## Bi2Te2S, sheet, +3.6% uniaxial strain along a shortest lattice vector
RPBE+D3 results
conduction-band effective mass: 0.10 m0

## InB6N7 (space group Fmm2)
DFT (LDA) results
conduction-band effective mass: 0.50 m0

## Y3Si6N11 (space group P4bm), -2.25% biaxial strain in the (110) plane, other dimensions held
DFT-PBEsol results
conduction-band effective mass: 1.92 m0

## sodium metaphosphate (NaPO3) (space group R3m), on the lattice of AgPO3
DFT-r2SCAN results
conduction-band effective mass: 0.57 m0

## Y3GaAlN5 (space group Cm)
DFT-PBEsol results
conduction-band effective mass: 0.33 m0

## Cs2LiYF6 (space group Fm-3m)
DFT-PBEsol results
conduction-band effective mass: 0.45 m0

## LaBiAl2O6 (space group R32), +1.12% shear strain between [1-100] and [0001]
DFT-PBE results
remark: doubtful: the cells may differ in a second way, such as a distortion that only some of them made, so their differences needn't come from the stated change
conduction-band effective mass: 0.36 m0

## ordered W0.25Mo0.75S2 (space group P-6m2)
r2SCAN+rVV10 results
remark: doubtful
conduction-band effective mass: 0.65 m0

## Zn2InAl3O8 (space group R-3m)
DFT-PBEsol results
conduction-band effective mass: 0.30 m0

## Mg2ZnO3 (space group P3m1), -0.8% biaxial strain in the (0001) plane
DFT-PBEsol results
conduction-band effective mass: 0.29 m0

## ordered Ga0.5Al0.5N (space group Cm)
GLLB-SC results
conduction-band effective mass: 0.27 m0

## PtHgO2 (space group P2_1/c)
DFT-PBE results
conduction-band effective mass: 1.33 m0

## SnSiO4 (space group F-43m), at 1 GPa
DFT-PBEsol results
conduction-band effective mass: 0.48 m0

## CsCl-type cesium iodide (space group Pm-3m), at 4 GPa
DFT-PBEsol results
conduction-band effective mass: 0.45 m0
observed: CsI (CsCl type, Pm-3m) at ambient pressure: electron mass = 0.96 m_e (polaron mass)

## ordered Sn0.5Ge0.5N (space group R3m)
DFT-PBEsol results
remark: doubtful
conduction-band effective mass: 0.37 m0

## ordered AlP0.5As0.5 (space group P3m1), on the lattice of Ga2PAs
DFT-PBEsol results
conduction-band effective mass: 0.39 m0

## In4HfGeSi2O14 (space group Cm)
DFT-PBEsol results
conduction-band effective mass: 0.34 m0

## Li2TiSiO5 (space group P4/nmm), -0.75% biaxial strain in the (001) plane
DFT-r2SCAN results
conduction-band effective mass: 2.25 m0

## ordered Cd0.4Zn0.6Se0.8Te0.2 (space group Imm2)
r2SCAN+D4 results
conduction-band effective mass: 0.11 m0

## HfZr3O8 (space group Pmm2)
RPBE results
conduction-band effective mass: 0.83 m0

## cubic indium germanate
GLLB-SC results
conduction-band effective mass: 0.26 m0

## BeZnS2 (space group R3m), +2% biaxial strain in the (0001) plane
AM05 results
conduction-band effective mass: 0.39 m0

## Ba2LaNbO6 (space group C2/m), -0.8% biaxial strain in the (010) plane
DFT-r2SCAN results
conduction-band effective mass: 0.81 m0

## SnBr2 (space group Pnma), -3.6% biaxial strain in the (001) plane, other dimensions held
rev-vdW-DF2 results
remark: doubtful
conduction-band effective mass: 0.54 m0